[LDA] HfNiAl5 [P4/mmm], Zr substituting for Hf, 1 in 4 (remark: doubtful: it includes the strain energy of another functional's geometry): substitution energy = -0.39 eV
[r2SCAN+rVV10] SrSbAsO6 [P312]: formation energy from the elements = -2.05 eV/atom
[LDA] SnGeSi4 [Pm], silicon-site phosphorus (P_Si) (site 4 of 8), on 1 of 16 sublattice sites (remark: doubtful: it includes the strain energy of another functional's geometry): substitution energy = 0.31 eV
[HSE06] TaWSe2Te2 [P3m1]: near-Fermi-level density of states (DOS, window half-width ≈ 0.4 eV) = 0.331 states/eV per atom